DFT results

## (101)-oriented alpha-cristobalite SiO2 with a silanol number of 4.9 OH/nm2 (all single silanols), reaction O-SiCl3* + OH → O-SiCl2(OH)* + Cl (ligand's substitution by a radical; following O-H* + SiCl4 → O-SiCl3* + HCl; the grafted Si is bonded to one O of the surface), 1.63 nm² surface cell
r2SCAN+rVV10 results
highest occupied level of the slab (before the step, relative to vacuum): -8.24 eV
lowest unoccupied level of the slab (before the step, relative to vacuum): -1.61 eV
change in the cell's outward dipole (at the transition state, from the surface before the step): 0.17 e Å

## antiferroelectric O3PbZr, substitutional Ta on the Zr site
DFT-r2SCAN results
remark: a lower state may be missing; the spin is unsure; this charge state isn't settled
local moment on the Ta atom (charge -4, in its PAW sphere): 0.11 μB

## zincite (OZn), S-Ag pair (S_O–Ag_Zn), charge 0, spin 1/2, about C3v symmetry, nucleus: Zn with 3 O at 1.95 to 1.96 Å and 1 S at 2.27 Å, 3.78 Å from the atom with the most spin, mean of 3 alike
DFT-HSE06 results
remark: the isotropic part lacks core polarization
principal ⁶⁷Zn hyperfine value (smallest in size): -2.92 MHz
principal ⁶⁷Zn hyperfine value (middle in size): -3.93 MHz
principal ⁶⁷Zn hyperfine value (largest in size): -5.40 MHz

## 2H-AlN, Ti-Mg pair (Ti_Al–Mg_Al), q = +1, S = 1/2, approximate Cs symmetry
PBEsol on HSE06 geometries results
net spin on all the Al atoms: 0.02 electrons
net spin on all the Mg atoms: 0.02 electrons
net spin on all the N atoms: 0.96 electrons
net spin on all the Ti atoms: 0.00 electrons

## β-N4Si3 (P63/m), substitutional vanadium on the Si site, charge 0, spin 1/2, about Cs symmetry, nucleus: V with 4 N at 1.84 to 1.87 Å, part of the defect and with the most spin
r2SCAN on HSE06 geometries results
net spin on the atom (in its Voronoi cell): 0.963 electrons

## diamond cubic Si, Se-S pair (Se_Si–S_Si), charge +1, spin 1/2, about C3v symmetry, nucleus: Si with 4 Si at 2.35 to 2.36 Å, 4.62 Å from the atom with the most spin, mean of 3 alike
DD-PBE0 on HSE06 geometries results
remark: probably depends on the cell's size; sensitive to the k-mesh
net spin on the atom (in its Voronoi cell): 0.005 electrons

## HfO2 (polar orthorhombic, No. 29) doped with Sc and V on 6.25% and 6.25% of the cation sites respectively, fully relaxed, single Hf28Sc2V2O64 SQS
DFT-HSE06 results
remark: not checked against measurements
theoretical band gap (counting any defect levels): 3.53 eV

## an intermediate of the gas-phase ligand exchange MoH(O)2Cl + BH3 → MoH2(O)2 + BH2Cl, singlet, whose only reacting bonds are the old Mo-Cl and the new Mo-H, off the path
PBE0-D3(BJ)//ωB97X-D3(BJ) results
remark: not checked against measurements
enthalpy at 298 K relative to the separated reactants: -157.6 kJ/mol

## clean GaAs(110) slab, intact adsorbed HfCp(NMe2)3, surface concentration Γ = 0.74 nm⁻²
r2SCAN on r2SCAN+rVV10 geometries results
shift of the vacuum level by the adsorbate (relative to the adsorbate-free surface): -1.16 eV

## silicon-rich hydrogenated amorphous silicon nitride (SiN:H) with 13% H (modelled as Si52N56H16), reaction Si-H + H2 → Si-H + H2 of one molecule with one Si-H bond, at one 1.48 Å bond picked for a low product, with the attacked Si bonded to 2 H and 2 N, and the leaving H to 1 Si
PBE0-D3(BJ) on r2SCAN+rVV10 geometries results
remark: the same calculation in r2SCAN+rVV10 missed its lab check on reaction energies; the glass is a bond-switching model; an exchange, so it measures only a rearrangement of the glass
reaction energy (from the free gas and the empty glass, with the by-product removed to the gas, negative if favourable): 0.00 eV

## reaction Co(iPr-amd)2* → Co(CH3CH(CH3)NC(CH2)NCH(CH3)CH3)(iPr-amd)* + H* on Si-terminated CoSi2(111) precovered with 4.0 I per nm², 1.49 nm² cell, iPr-amd: N,N'-diisopropylacetamidinate
rev-vdW-DF2 results
C-H distance in the transition state (breaking bond): 1.51 Å
magnitude of the transition state's imaginary frequency (rigid slab): 1288 cm-1
net Bader charge on the adsorbate in the transition state: -0.15 e
zero-point correction to the forward barrier: -0.15 eV

## (110) MgF2 surface, ligand transfer F* + SnCl4 → Cl* + SnFCl3, which hands Cl to a top Mg atom (originally bonded to 5 F), surface unit cell of 1.58 nm²
transition-state theory on ωB97M-V//r2SCAN+rVV10 results
remark: r2SCAN+rVV10 missed its lab check on barriers; a higher saddle may lie on the way; a lower path may exist; the products lie above the transition state; the saddle may be that of another motion
log10 of the rate of crossing the barrier in s⁻¹ (from the gas at 1 Torr, per free site, 350 °C): 4.3
log10 of the rate constant of crossing the barrier in s⁻¹ (from the adsorbed state, 150 °C): 4.4
log10 of the rate constant of crossing the barrier in s⁻¹ (from the adsorbed state, 250 °C): 5.9
log10 of the rate constant of crossing the barrier in s⁻¹ (from the adsorbed state, 350 °C): 6.9